DFT results

At the r²SCAN level, GaIr₄Ta₃ in Pmmm, no. 47 shows a mean Bader charge (Ta) of 1.39 e, a mean Bader charge (Ir) of -1.19 e and a mean Bader charge (Ga) of 0.58 e.